First-principles data

triclinic CuPbGeAs<sub>3</sub> (P1, No. 1) by HISS → mixing energy relative to CuGe<sub>2</sub>As<sub>3</sub> and CuPb<sub>2</sub>As<sub>3</sub> in the Cc structure 8.239 meV per atom